Computed values

Crystal	Symmetry	Functional	Plasma frequency [eV]	Rms Fermi velocity [×10⁵ m/s]	Resistivity times mean free path [×10⁻¹⁶ Ω m²]	Lowest plasma frequency [eV]	Highest plasma frequency [eV]	Resistivity times mean free path along best axis [×10⁻¹⁶ Ω m²]
Y2Ag5Al5	Pmmm, #47	DFT (r2SCAN)	4.68	7.39	17.2	4.35	5.06	15.7
HfFeSn	P-62m, #189	DFT (r2SCAN)	1.84	2.62	41.1	1.13	2.76	19.5